When Co3InSnS2 [R-3m] is calculated with r2SCAN, the B0 is 114 GPa.

We ran r2SCAN on ZnTa₂O₆ [R3] (temperature: 300) and found that its phonon thermal conductivity along the c axis at room temperature from r2SCAN Boltzmann transport calculations is 3.37 W m-1 K-1.

We ran r2SCAN+rVV10 on Cs10Si4Te3 [P-42m] and found that its volume is 46.8 Å³/atom.

We ran r2SCAN on Ni₉ZnGa₂ [P4/mmm] and found that its formation energy per atom is -0.22 eV atom⁻¹.

We ran HSE06 on Ge₂S₃ [P-31m] and found that its theoretical smallest direct band-gap energy Eg,dir is 3.25 eV, its bandgap calculated with spin–orbit coupling (SOC) is 3.25 eV, its ρ is 2.78 g/cm³ and its energy relative to competing phases is 21 meV atom⁻¹.

We ran r2SCAN+rVV10 on BiHf₅Si₅BO₂₄ [Imm2] and found that its volume is 10.6 Å³/atom.

When Pr₃Tb₃Al₂Br₆ [Fmmm] is calculated with HSE06 (remark: 4f levels left out), the theoretical VBM–CBM gap is 0.00 eV.

We ran r2SCAN+rVV10 on Cs2InBTe5 [P1] and found that its ρ is 4.89 g/cm³, its energy relative to competing phases is 70 meV atom⁻¹ and its crystal binding energy relative to isolated atoms is 3.16 eV atom⁻¹.

When PdRuIr2Te8 [P21/m] is calculated with r2SCAN+rVV10, the net magnetization is 0.00 μB per atom.

When IrBe2Al [Fm-3m] is calculated with r2SCAN+rVV10, the formation energy per atom is -0.41 eV atom⁻¹.

When Rb₃NaRuBr₆ [R-3c] is calculated with HSE06, the theoretical smallest direct band-gap energy Eg,dir is 3.18 eV.

We ran PBEsol on scheelite ZrGeO₄ and found that its net magnetization is 0.00 μB per atom.